Computed values

| formula | space group | method | result |
|---|---|---|---|
| orthorhombic Sr$_3$SnS$_4$ | Pmmm | r2SCAN+rVV10 | electron band mass 0.23 m0 |
| orthorhombic gadolinium oxycarbonate | Cmcm | HSE06 hybrid DFT | calculated minimum direct band gap 5.84 eV |
| monoclinic N$_2$TeS$_2$ | C2/m | r2SCAN+rVV10 | density of states effective mass of holes 6.9 m0; hole effective density of states (Nv) at 300 K 4.6e+20 cm⁻³; energy spacing of the two uppermost valence bands 1.23 eV |
| tetragonal PrMn$_2$Ge$_2$ | I4/mmm | r2SCAN meta-GGA | bulk modulus B$_0$ 82 GPa |
| orthorhombic TaAlB | Cmcm | r2SCAN meta-GGA | lightness in the CIE L*a*b* color space 71; a* (CIELAB colour) -1; b* -5; C* 6 |
| triclinic Cs$_2$AgNp$_3$S$_8$ | P1 | r2SCAN+rVV10 | normalized first moment of the occupied Np 5f projected density of states about the VBM -1.12 eV; S 3p electron count per atom (filled states) 4.5; normalized first moment of the occupied S 3p projected density of states about the VBM -2.37 eV |
| MnP4O11 | P21/c | r2SCAN+U | shortest P–O bond length 1.46 angstrom; shortest Mn–O bond length 2.10 angstrom |
| tetragonal Ag$_2$CrF$_6$ | P4$_2$/mnm | r2SCAN meta-GGA | average spin moment per Cr atom including induced moments 1.99 Bohr magnetons |
| tetragonal Ba$_3$Ca$_{12}$Mg | P4/mmm | r2SCAN meta-GGA | EFG V$_{zz}$ (Mg) 0.44 ×10²¹ V/m²; EFG asymmetry parameter η at the Mg site 0.00; magnitude of the Mg quadrupole coupling constant 2.14 MHz; highest nuclear quadrupole resonance frequency of magnesium 0.641 MHz |
| Ir2AuGa2 | P4/mbm | r2SCAN meta-GGA | lightness in the CIE L*a*b* color space 79; a* (CIELAB colour) -1; b* 12; C* 12 |
| monoclinic Gd$_2$MgRhO$_6$ | P2$_1$/c | r2SCAN meta-GGA | magnetization M 1.30 μ_B/atom |
| orthorhombic SrIn$_2$Se$_4$ | Fddd | r2SCAN+rVV10 | density of states effective mass for electrons 0.24 m0; electron effective density of states (Nc) at 300 K 3e+18 cm⁻³; energy difference between the first and second conduction bands 0.43 eV; hole mass 1.1 m0; density of states effective mass of holes 2.4 m0; hole effective density of states (Nv) at 300 K 9.3e+19 cm⁻³ |
| hexagonal TlCaP$_3$O$_9$ | P$\bar{6}$c2 | r2SCAN meta-GGA | O 2p electron count per atom (filled states) 5.0; normalized first moment of the occupied O 2p projected density of states about the VBM -3.24 eV |
| rhombohedral Na$_3$Cr$_3$SnS$_8$ | R$\bar{3}$m | r2SCAN meta-GGA | magnetization M 0.00 μ_B/atom |
| tetragonal Zr$_4$MnBi$_2$ | I4/mcm | r2SCAN meta-GGA | avg. Bader charge (Zr) 1.08 e; avg. Bader charge (Mn) -1.63 e; avg. Bader charge (Bi) -1.33 e |
| rhombohedral ZrTa$_2$Mn$_9$ | R$\bar{3}$m | r2SCAN meta-GGA | density of states at the Fermi level with spin-orbit coupling 0.60 per eV per atom; cohesive energy per atom with spin-orbit coupling (SOC) 4.16 eV/atom |